ZrNi5 (P6/mmm) / DFT-r2SCAN / magnetisation 0.24 T / spin polarisation at Fermi level -49 %
Fe5Ge (P-3m1) / DFT-r2SCAN / magnetisation 2.09 T / spin polarisation at Fermi level -47 %
Ce2In (P63/mmc) / DFT-r2SCAN / magnetisation 0.39 T / spin polarisation at Fermi level 69 %
vanadium manganese arsenide VMnAs (Amm2) / DFT-r2SCAN / magnetisation 0.061 T / spin polarisation at Fermi level 9 %